- V₆Sn₂C(101̄0) surface (P3̄m1, trigonal): PBEsol work function Φ 4.42 eV
- PI₃ (P6₃, hexagonal): r²SCAN incompressibility 5 GPa
- VAs₂O₄ (P4₂/mbc, tetragonal): HSE06 computed band gap Eg 1.84 eV
- MnGeS₃ (C2/c, monoclinic): r2SCAN+rVV10 largest atomic magnetic moment 4.26 μ_B, magnetization 0.00 T, energy gain of the FM state over the most stable alternative spin configuration -33 meV per magnetic atom
- In₂SbTe₂ (C2/m, monoclinic): r2SCAN+rVV10 density 5.50 g cm⁻³, energy relative to competing phases 52 meV atom⁻¹, cohesion energy 2.92 eV atom⁻¹
- FeGa₂Te₄ (I4̄, tetragonal): r2SCAN+rVV10 density 5.56 g cm⁻³, cohesion energy 3.27 eV atom⁻¹
- AsF₅(101̄3) surface (P6₃/mmc, hexagonal): r2SCAN+rVV10 E_surf 0.14 J m-2
- Ag₂VCO₂F₆ (P1̄, triclinic): r2SCANh volume per atom 15.7 Å³/atom
- Ca₂WAl (Pmma, orthorhombic): r²SCAN (remark: the magnetic order is undecided) largest atomic magnetic moment 0.03 μ_B, magnetization 0.01 T, unsigned degree of spin polarisation at EF 5 %
- Ni₄AlSi₃ (Pm, monoclinic): r²SCAN rigidity modulus 68 GPa, Young's modulus 179 GPa
- Si₂Bi₂Se (Cm, monoclinic): r2SCAN+rVV10 volume per atom 28.8 Å³/atom
- Fe₂CoPt (P4/mmm, tetragonal): r²SCAN density 11.95 g cm⁻³, energy relative to competing phases 29 meV atom⁻¹, cohesion energy 5.19 eV atom⁻¹, total density of states (TDOS) at EF 0.45 per eV per atom